{"formula": "TaMoS2Se2", "sg": "P2/m", "case": "sheet, 1 layer", "xc": "HSE06+D3(BJ)", "remark": "doubtful: it includes the strain energy of another functional's geometry", "formation energy [eV/atom]": -0.81}
{"formula": "MgPb2SSe2", "sg": "No. 156", "xc": "r2SCAN+rVV10+SOC", "remark": "doubtful: it includes the strain energy of another functional's geometry", "formation energy [eV/atom]": -0.86}